First-principles data

ωB97M-V//ωB97X-D3(BJ) predicts that gaseous AlMe(PH3) (name: methyl(phosphine)aluminium) (remark: more diffuse functions might bind the anion more; the ion is at best metastable) has a weight of Al-centered 3p orbitals in the relaxed anion's excess-electron orbital of 66 %, a weight of H-centered 1s orbitals in the relaxed anion's excess-electron orbital of 16 %, a weight of P-centered 3p orbitals in the relaxed anion's excess-electron orbital of 12 %, a fraction of the excess-electron orbital not spanned by the occupied free-atom shells at the anion equilibrium geometry of 7 % and a √⟨r²⟩ of the excess-electron orbital at the anion's equilibrium structure of 2.6 Å. ωB97M-V//ωB97X-D3(BJ) predicts that gaseous AlMe2(OMe) (name: methoxodimethylaluminium) (remark: the ion is at best metastable) has a weight of Al-centered 3p orbitals in the relaxed anion's excess-electron orbital of 44 %, a weight of Al-centered 3s orbitals in the relaxed anion's excess-electron orbital of 17 %, a weight of H-centered 1s orbitals in the relaxed anion's excess-electron orbital of 7 %, a weight of C-centered 2p orbitals in the relaxed anion's excess-electron orbital of 5 %, a weight of C-centered 2s orbitals in the relaxed anion's excess-electron orbital of 4 % and a fraction of the excess-electron orbital not spanned by the occupied free-atom shells at the anion equilibrium geometry of 19 %.